| formula | symmetry | method | Sommerfeld coefficient γ [mJ/(mol K²)] |
|---|---|---|---|
| Tl2AcSr | Fm-3m, No. 225 | PBEsol with the coupling to phonons | 14.10 |
| BiRuTh | F-43m, No. 216 | PBEsol with the coupling to phonons | 50.86 |
| PtCaSi3 | I4mm, No. 107 | PBEsol with the coupling to phonons | 4.91 |
| YPdSi3 | I4mm | PBEsol with the coupling to phonons | 6.33 |